First-principles data

- RbCrTiV2O8 (space group #8), double counting: following, kelvin: 600: r2SCAN+DMFT at 600 K, paramagnetic maximum persistent local moment μ_loc (one Cartesian component, paramagnetic DMFT) 2.88 μ_B, largest instantaneous local magnetic moment along one axis from DMFT 3.03 μ_B